Formula & System & Theory & Remark & Result \\
\hline
S-for-Co substitution at the B20 CoSi(001)‖bcc-Ta(110) coincidence interface & areal solute density 1/1.15 nm⁻², commensurate 6:15 surface cells, θ = 1°, ε(Ta) = 2.7%, -3.2% & RPBE & the same calculation in r2SCAN missed its lab check; an idealized interface, with no sites tried inside the Ta; a lower, rearranged form isn't counted; the interface was relaxed in a higher electronic state; a lower, rearranged form on a fracture surface isn't counted; the host has moments that may be an artifact; the conductor would break within itself first & Rice-Wang change in work of separation per solute atom, solute on the Ta fracture surface (negative if embrittling) -3.23 eV \\
As in the Mo Σ17 (530)[001] symmetric tilt GB (bcc) & area per solute atom of 0.87 nm² & DFT (r2SCAN) & only its sign was checked against measurements & Rice-Wang change in work of separation per solute atom, solute at its most stable site on either fracture surface (negative if embrittling) -2.44 eV; Δ(2γ_int), solute at its most stable site on either fracture surface -0.45 J/m2 \\
N in the W Σ17 (530)[001] symmetric tilt GB (bcc) & area per solute atom of 0.88 nm² & DFT (r2SCAN) & only its sign was checked against measurements & Rice-Wang change in work of separation per solute atom, solute at its most stable site on either fracture surface (negative if embrittling) -1.28 eV; Δ(2γ_int), solute at its most stable site on either fracture surface -0.23 J/m2 \\
Mg at the Σ13 (510)[001] symmetric tilt grain boundary in fcc Al & one solute atom per 1.22 nm² & DFT (PBEsol) & only its sign in r2SCAN was checked against measurements & Rice-Wang strengthening energy per solute atom (positive = strengthening, negative = embrittling), solute left at its as-cleaved site 0.23 eV \\
interfacial Hf at coincident Mo(110)/TiN(001) & 0.84 nm² of interface per solute atom, surface cell ratio 12:10, relative rotation 26.2°, residual TiN strain -1.9% / -4.1% & DFT (PBEsol) & the same calculation in r2SCAN missed its lab check; an idealized interface, with no sites tried inside the TiN; the fracture surfaces are metastable & change in ideal work of separation per segregant atom, Rice-Wang thermodynamic model, segregant on the TiN fracture surface (negative if embrittling) 4.05 eV \\
Ru on a Ni site at the Σ7 (321)[-111] symmetric tilt grain boundary of CsCl-structured NiAl & area per solute atom of 0.92 nm² & DFT (PBEsol) & not checked against measurements & Rice-Wang change in work of separation per solute atom, solute at its most stable site on either fracture surface (negative if embrittling) 0.08 eV \\
Mn-for-Ti substitution at the (131) twin interface in TiSi2 with the C54 structure & one solute atom per 0.73 nm², Miller indices for the setting with short a, intermediate b and long c & RPBE & not checked against measurements & Rice-Wang change in work of separation per solute atom, solute at its most stable site on either fracture surface (negative if embrittling) -0.35 eV \\
Si-decorated coherent Ir(111)/Ru(0001) interface & areal solute density 1/0.77 nm⁻², commensurate 1:1 surface cells, θ = 0°, ε(Ru) = 0.5%, 0.5% & DFT (r2SCAN) & this method missed its lab check; an idealized interface, with no sites tried inside the Ru; the conductor would break within itself first & Rice-Wang change in work of separation per solute atom, solute on the Ir fracture surface (negative if embrittling) -0.95 eV; work of separation with solute minus that without, per area (solute on the Ir side of the fracture) -0.20 J/m2 \\